Simulation summary

## bare Ir(111), band of the C-C stretch of CH bonded to two C and Ir (mixed with the bend of CH bonded to two C and Ir; the 2nd highest in wavenumber of 3 such; one mode per cell) at the reacting site after the step RuCp2 → Ru(C5H5)* + C5H5*, 1.0 nm² cell
r2SCAN+rVV10 results
remark: such values missed their lab check in r2SCAN+rVV10; the product may have lower forms
harmonic frequency: 1275 1/cm

## wurtzite ZnO (space group P63mc), Ag on Zn's site next to Si on Zn's site, charge +2, C1 symmetry, local vibrational mode: the 3rd highest of 4
DFT (r2SCAN) results
remark: its lab check passed, but had no case like this
harmonic vibrational frequency: 813 1/cm
harmonic wavenumber for ²⁸Si → ³⁰Si isotopic substitution at the Si atom of the defect: 801 1/cm

## o-hafnium oxide (space group Pca21), N_O-C_O pair, charge +1, at a 4-fold site of O, C1 symmetry, local vibrational mode: the only one, mainly a stretch of N-C
PBEsol at r2SCAN's lattice results
remark: its lab check passed, but had no case like this
harmonic vibrational frequency: 1332 1/cm

## Ru(0001) (clean), band of the symmetric W-F stretch of F bonded to W (one mode per cell) at the reacting site after the step WF5* → WF4* + F* (earlier: WF6 dissociates at its bond to F), lateral cell size 1.0 nm²
DFT (PBEsol) results
remark: such values missed their lab check in r2SCAN+rVV10; the product may have lower forms
harmonic frequency: 687 1/cm

## zinc-blende AlAs (space group F-43m), C on As's site next to a vacancy of As, charge +2, Cs symmetry, local vibrational mode: the highest of 8, mainly a stretch of Al-C
DFT (r2SCAN) results
remark: the structure may be metastable in r2SCAN
harmonic vibrational frequency: 700 1/cm
harmonic mode frequency ω (64-site supercell, Brillouin zone sampled at one point): 708 1/cm
harmonic LVM frequency (defect carbon as ¹³C instead of ¹²C): 678 1/cm

## β-Si3N4(0001) (NH2: 6.0 nm⁻², NH: 6.0 nm⁻²), band of the umbrella of CH3 bonded to N (2 modes per cell) at the reacting site after the step N-H* + Mo(NtBu)2(NMe2)2 → N-Mo(NtBu)2(NMe2)* + HNMe2, lateral cell size 1.5 nm²
rev-vdW-DF2 results
remark: such values missed their lab check in r2SCAN+rVV10; the product may have lower forms
ω_harm (intensity-weighted mean): 1401 1/cm

## hydroxylated (0001) surface of α-Al2O3 at a bridging OH coverage of 15.3 nm⁻², band of the symmetric Si-C stretch of CH3 bonded to Si (one mode per cell) at the reacting site before the step O-SiMe3* + AlMe3 → O-AlMe2* + SiMe4 (earlier: SiMe3(NMe2) binds at O-H and loses NMe2 as HNMe2), lateral cell size 1.4 nm²
rev-vdW-DF2 results
remark: such values missed their lab check in r2SCAN+rVV10
harmonic frequency: 618 1/cm

## bare Mo(110), band of the symmetric C-H stretch of CH3 bonded to three Mo (one mode per cell) at the reacting site before the step Me* + H* → CH4 (earlier: CH4 dissociates at a bond to H), 1.1 nm² cell
rev-vdW-DF2 results
remark: such values missed their lab check in r2SCAN+rVV10
harmonic frequency: 2661 1/cm

## (2×1)-reconstructed Ge(100) surface with each dimer atom capped by a single H, band of the rock of CH3 bonded to N (mixed with the rock of CH3 bonded to C; rock of CH2 bonded to C and N; the higher in wavenumber of 2 such; one mode per cell) at the reacting site after the step Ge-H* + Hf(NEtMe)4 → Ge-NEtMe* + HfH(NEtMe)3, lateral cell size 1.3 nm²
DFT (PBEsol) results
remark: the product may have lower forms
harmonic frequency: 1170 1/cm

## otherwise hydrogen-covered silicon (110) face, band of the Ge-H stretch of GeH2 bonded to Ge and Si (2 modes per cell) at the reacting site after the step Ge2H6(g) → Ge2H5* + H* (at two bonded surface atoms (bare Si and bare Si)), lateral cell size 1.3 nm²
r2SCAN+rVV10 results
remark: the product may have lower forms
ω_harm (intensity-weighted mean): 2117 1/cm
Morse estimate of the anharmonic vibrational wave number: 2039 1/cm
harmonic wavenumber after deuteration (H → D): 1506 1/cm

## α-cristobalite SiO2(101) with a single-silanol density of 4.9 nm⁻², gain peak (mostly the antisymmetric deformation of CH3 bonded to N) in the infrared difference spectrum (after less before, reacting groups only, field normal to the surface, 20 cm-1 line width) of the step O-H* + HfCp(NMe2)3 → O-Hf(NMe2)3* + CpH, lateral cell size 1.6 nm²
r2SCAN+rVV10 results
remark: such values missed their lab check in r2SCAN+rVV10; the product may have lower forms
harmonic frequency: 1488 1/cm

## ZB gallium arsenide, H_i-O_As pair, charge 0, C3v symmetry, local vibrational mode: the highest of 4, mainly a stretch of Ga-H
DFT (r2SCAN) results
remark: the cell may be too small
harmonic vibrational frequency: 2090 1/cm
harmonic mode frequency ω (64-site supercell, Brillouin zone sampled at one point): 2067 1/cm
wavenumber ν̃ in the harmonic approximation for ²H on the defect's H site: 1487 1/cm